Calculated properties

Calculations on an interstitial N atom paired with substitutional Sn (N_i–Sn_Si) in Si-I (charge -1, Cs symmetry, local vibrational mode: the 2nd highest of 3) with PBEsol at r2SCAN's lattice yield a harmonic vibrational frequency (64-site supercell, single k-point) of 732 cm⁻¹.
With r2SCAN+rVV10, we obtain for the band of the Hf-O stretch of O bonded to C and Hf (2 modes per cell) at the reacting site after the step O-H* + Hf(OMe)4 → O-Hf(OMe)3* + MeOH on α-cristobalite SiO2(101) with 4.9 single silanols per nm² (1.6 nm² cell) (remark: such values missed their lab check in r2SCAN+rVV10; the product may have lower forms; less sure, as it couples to atoms that were held) a harmonic vibrational frequency (intensity-weighted average) of 489 cm⁻¹ and a harmonic frequency ω of the deuterated analog (D for H) of 469 cm⁻¹.